Calculated properties

DFT (r2SCAN) run on monoclinic Sn₅Ge₄Si₇ (space group Pm), neutral Ge vacancy (site 3 of 4), 32-atom supercell finished: mean radial displacement of the defect's first coordination shell (positive outward) = -0.503 Å, largest displacement magnitude among host-lattice atoms = 2.022 Å
DFT (r2SCAN) run on tetragonal intermetallic Ba₂YAg₃Bi₄ (space group P4̄m2), neutral Bi vacancy (site 1 of 3), 30-atom supercell finished: mean radial displacement of the defect's first coordination shell (positive outward) = -0.098 Å, largest displacement magnitude among host-lattice atoms = 0.186 Å
DFT (PBEsol) run on tetragonal chromium platinum palladium phosphide (CrPt₄PdP) (space group P4/mmm), neutral Pd vacancy, 28-atom supercell finished: mean radial displacement of the defect's first coordination shell (positive outward) = -0.053 Å, largest displacement magnitude among host-lattice atoms = 0.067 Å
DFT (r2SCAN) run on Au2SnSb2 (space group R-3m), neutral Au vacancy, 35-atom cell finished: mean radial displacement of the defect's first coordination shell (positive outward) = 0.113 Å, largest displacement magnitude among host-lattice atoms = 0.183 Å
DFT (r2SCAN) run on tetragonal Cu₂Sr₂SSeF₂ (space group P4mm), neutral S-on-Cu antisite defect, 32-atom supercell finished: mean radial displacement of the defect's first coordination shell (positive outward) = 0.164 Å, largest displacement magnitude among host-lattice atoms = 0.782 Å
DFT (r2SCAN) run on tetragonal intermetallic RhCo₂Ni (space group P4mm), neutral Rh-on-Co antisite defect (next to 8 Co and 4 Ni), 32-atom supercell finished: mean radial displacement of the defect's first coordination shell (positive outward) = 0.041 Å, largest displacement magnitude among host-lattice atoms = 0.055 Å
rev-vdW-DF2 run on HfTe2 (space group P-3m1), neutral Te vacancy, under -2.4% of biaxial strain in the (0001) plane, 27-atom cell finished: mean radial displacement of the defect's first coordination shell (positive outward) = 0.252 Å, largest displacement magnitude among host-lattice atoms = 0.253 Å
DFT (r2SCAN) run on monoclinic iridium platinum germanide (Ir₃PtGe₄) (space group Pm), neutral Pt vacancy, 32-atom supercell finished: mean radial displacement of the defect's first coordination shell (positive outward) = -0.058 Å, largest displacement magnitude among host-lattice atoms = 0.221 Å
DFT (r2SCAN) run on ScIn2N3 (space group Immm), neutral Sc-on-In antisite, 30-atom cell finished: mean radial displacement of the defect's first coordination shell (positive outward) = -0.042 Å, largest displacement magnitude among host-lattice atoms = 0.065 Å
DFT (PBEsol) run on tetragonal MnSr₂S₂F₂ (space group P4̄m2), neutral Mn-on-Sr antisite defect, 28-atom supercell finished: mean radial displacement of the defect's first coordination shell (positive outward) = -0.137 Å, largest displacement magnitude among host-lattice atoms = 0.154 Å
DFT (r2SCAN) run on triclinic In₄PAs₂Sb (space group P1), neutral In vacancy (next to 2 As and 2 Sb), 32-atom supercell finished: mean radial displacement of the defect's first coordination shell (positive outward) = -0.439 Å, largest displacement magnitude among host-lattice atoms = 0.629 Å
DFT (r2SCAN) run on orthorhombic intermetallic WPt (space group Amm2), neutral W vacancy (next to 8 Pt and 4 W), 36-atom supercell finished: mean radial displacement of the defect's first coordination shell (positive outward) = -0.024 Å, largest displacement magnitude among host-lattice atoms = 0.067 Å
DFT (r2SCAN) run on tetragonal intermetallic ScPd₁₄Zn (space group P4/mmm), neutral Zn-on-Pd antisite defect (site 3 of 5), 32-atom supercell finished: mean radial displacement of the defect's first coordination shell (positive outward) = -0.024 Å, largest displacement magnitude among host-lattice atoms = 0.045 Å
DFT (r2SCAN) run on tetragonal intermetallic PtPd₉Au₂ (space group P4/mmm), neutral Pd vacancy (site 3 of 4), 24-atom supercell finished: mean radial displacement of the defect's first coordination shell (positive outward) = -0.023 Å, largest displacement magnitude among host-lattice atoms = 0.039 Å
DFT (r2SCAN) run on orthorhombic hafnium titanium vanadium oxide (Hf₂TiVO₈) (space group Pmmm), neutral O vacancy (next to 1 Hf and 2 Ti), 36-atom supercell finished: mean radial displacement of the defect's first coordination shell (positive outward) = 0.328 Å, largest displacement magnitude among host-lattice atoms = 0.426 Å
hybrid DFT (HSE06) run on triclinic VCrP₂O₈F₂ (space group P1̄), neutral Cr-on-P antisite defect, 28-atom supercell finished: mean radial displacement of the defect's first coordination shell (positive outward) = 0.088 Å, largest displacement magnitude among host-lattice atoms = 0.238 Å
DFT (r2SCAN) run on hexagonal intermetallic NbCu₂ (space group P6₃/mmc), neutral Cu vacancy (site 1 of 2), 36-atom supercell finished: mean radial displacement of the defect's first coordination shell (positive outward) = -0.077 Å, largest displacement magnitude among host-lattice atoms = 0.123 Å
DFT (r2SCAN) run on monoclinic indium gallium aluminum arsenide (In₂Ga₃AlAs₆) (space group P2), neutral As vacancy (next to 2 Ga and 2 In), 24-atom supercell finished: mean radial displacement of the defect's first coordination shell (positive outward) = -0.088 Å, largest displacement magnitude among host-lattice atoms = 0.532 Å
DFT (r2SCAN) run on hexagonal hafnium indium nitride (Hf₄InN₃) (space group P6₃/mmc), neutral In-on-Hf antisite defect (6-fold site), 48-atom supercell finished: mean radial displacement of the defect's first coordination shell (positive outward) = 0.017 Å, largest displacement magnitude among host-lattice atoms = 0.044 Å
DFT (r2SCAN) run on triclinic iron oxide (Fe₉O₁₀) (space group P1̄), neutral O vacancy (site 3 of 5), 38-atom supercell (remark: not the ground state) finished: mean radial displacement of the defect's first coordination shell (positive outward) = -0.249 Å, largest displacement magnitude among host-lattice atoms = 0.409 Å
DFT (r2SCAN) run on tetragonal intermetallic Au₉AgIn₂ (space group P4/mmm), neutral Au vacancy (site 4 of 4), 24-atom supercell finished: mean radial displacement of the defect's first coordination shell (positive outward) = -0.051 Å, largest displacement magnitude among host-lattice atoms = 0.139 Å
DFT (r2SCAN) run on tetragonal intermetallic VNi₆In (space group P4/mmm), neutral Ni-on-vanadium antisite defect, 32-atom supercell finished: mean radial displacement of the defect's first coordination shell (positive outward) = 0.003 Å, largest displacement magnitude among host-lattice atoms = 0.014 Å
DFT (r2SCAN) run on tetragonal intermetallic MgTiPd₁₄ (space group P4/mmm), neutral Pd vacancy (site 1 of 5), 32-atom supercell finished: mean radial displacement of the defect's first coordination shell (positive outward) = -0.024 Å, largest displacement magnitude among host-lattice atoms = 0.032 Å
DFT (r2SCAN) run on rhombohedral titanium tantalum carbide (TiTa₅C₃) (space group R3), neutral Ti vacancy, 36-atom supercell finished: mean radial displacement of the defect's first coordination shell (positive outward) = 0.065 Å, largest displacement magnitude among host-lattice atoms = 0.068 Å